Simulation summary

According to r²SCAN, PuFeGeH2 (Cmcm) has a magnetization M of 0.00 μB/atom.

At the r²SCAN level, RbAg2VO4 (I-42m) shows an average Bader charge of Rb of 0.85 e, an average Bader charge of Ag of 0.67 e, an average Bader charge of V of 2.22 e and an average Bader charge of O of -1.10 e.

According to r²SCAN, WMoCr (P3m1) has a 450 nm reflectance of 58 %, a 550 nm reflectance of 59 %, a 633 nm reflectance of 58 % and a 650 nm reflectance of 58 %.

At the r²SCAN+rVV10 level, SrThAs2 (R-3m) shows an energy spacing of the two uppermost valence bands of 0.00 eV.

According to r²SCAN, K2TlScF6 (R-3) has an average Bader charge of K of 0.90 e, an average Bader charge of Tl of 0.88 e, an average Bader charge of Sc of 2.23 e and an average Bader charge of F of -0.82 e.

At the r²SCAN level, Eu2BN2I (P2_1/m) shows an energy above the convex hull of 0.0 meV/atom, an atomization energy per atom of 5.04 eV atom⁻¹, a density of 5.69 g cm⁻³ and a SOC-corrected formation energy of -1.470 eV atom⁻¹. Experimentally, Eu2BN2I (monoclinic) has a density of 5.57 g/cm³ (X-ray density from lattice parameters).

At the r²SCAN level, Pt2AgAu (C2/m) shows a 450 nm reflectance of 57 %, a 550 nm reflectance of 62 %, a 633 nm reflectance of 67 % and a 650 nm reflectance of 68 %.

At the r²SCAN level, La2O2(SO4) (C2/c) shows a 5d-projected electron count per La site in the occupied bands of 1.1, a band center ε_5d − E_VBM of occupied La states of -1.87 eV, a 4f-projected electron count per La site in the occupied bands of 0.2, a band center ε_4f − E_VBM of occupied La states of -0.91 eV, a 3p-projected electron count per S site in the occupied bands of 1.2 and a band center ε_3p − E_VBM of occupied S states of -6.68 eV.

According to r²SCAN, YRu2P2 (I4/mmm) has a real dielectric function ε1(633 nm) of 5.4 and a dielectric loss factor ε″ at 633 nm wavelength of 14.

According to r²SCAN, V2Pd2C (R-3m) has a 3d-projected electron count per V site in the occupied bands of 3.8, a centre of gravity of the occupied V 3d states with respect to the Fermi energy of -2.86 eV, a 4d-projected electron count per Pd site in the occupied bands of 9.3, a centre of gravity of the occupied Pd 4d states with respect to the Fermi energy of -3.12 eV, a 2p-projected electron count per C site in the occupied bands of 3.3 and a centre of gravity of the occupied C 2p states with respect to the Fermi energy of -4.91 eV.

According to r²SCAN+U, spinel CoCr2O4 (Fd-3m) has an EFG asymmetry parameter η at the O site of 0.00, a magnitude of e²qQ/h at the O site of 0.913 MHz and a highest zero-field quadrupole resonance frequency of the O nuclei of 0.274 MHz.

At the r²SCAN level, Sc3NpS6 (P2_1/m) shows an energy separation between the spin-up and spin-down valence band maxima of 0.73 eV and an opposite-spin conduction band edge above the CBM of 0.12 eV.